DFT results

At the DFT (r2SCAN) level, GaMnV2 (Immm, orthorhombic) shows a volume of 13.8 Å³/atom. According to r2SCAN+rVV10, SnPO3F (010) (P21/c, monoclinic) has a surface energy of 0.18 J/m2. According to DD-RSH-CAM, KScSiO4 (Pnma) has a computed excess of the least direct gap over the band gap by DD-RSH-CAM of 0.00 eV. At the DFT (r2SCAN) level, TcGd3O7 (Cmcm, orthorhombic) shows a volume of 13.1 Å³/atom. At the r2SCAN+rVV10 level, MgNdAsO (102) (P4/nmm, tetragonal) (remark: 4f levels left out) shows an ionization energy of 3.92 eV. According to DFT (r2SCAN), RhMnLaSi2 (I-4m2, tetragonal) has a computed band gap of 0.00 eV. According to DFT (r2SCAN), Ca2Au4Ga3 (Cmce) has a volume of 19.7 Å³/atom. At the DFT (r2SCAN) level, ordered ZnSe0.5S0.5 (112) (P-4m2, tetragonal) shows a semilocal ionisation energy of 6.08 eV and a semilocal electron affinity of 3.91 eV. According to DFT (r2SCAN), the (107) surface of Sr3Au8 (Immm) (remark: perhaps lowered by a distortion) has a surface energy of 0.64 J/m2. According to DFT (r2SCAN), Li3AlB2O6 (P-1, triclinic) has a bulk modulus of 74 GPa. According to r2SCAN+U+rVV10, CoRb3Br5 (Pnma, orthorhombic) has a formation energy of -1.58 eV/atom. According to hybrid DFT (HSE06), Cr2LaCaO6 (Pmn21, orthorhombic) has a computed band gap of 1.30 eV.